Formula & Symmetry & System & Theory & Average nearest-neighbour interatomic distance [angstrom] & Thickness between the outermost atoms [angstrom] & Average interlayer spacing [angstrom] \\
\hline
InTe & P63/mmc & sheet, 2 layers & r²SCAN+D3(BJ) & 2.813 & 14.51 & 8.972 \\